Simulation summary

- alpha-cristobalite-like CO2: HSE03 calculated Eg 8.60 eV
- P (space group Cmce), neutral P interstitial (P_i), 24-atom supercell, referenced to the pure elements: MACE-MPA-0 (machine-learned potential) (remark: doubtful: it includes the strain energy of another functional's geometry) E_f 2.37 eV
- GeO8Si3 (space group P-4), O-site As (As_O) (next to 2 Si), 1/16 substitution: GGA-PBEsol net spin magnetisation per cell 1 Bohr magnetons, maximum local spin moment 0.317 Bohr magnetons
- B2Fe3Ni (space group Fmm2), (110) facet, 3.5 Å slab: LDA average nearest-neighbour interatomic distance 1.953 Å, slab thickness between the outermost nuclei 2.393 Å, min. internuclear distance 1.819 Å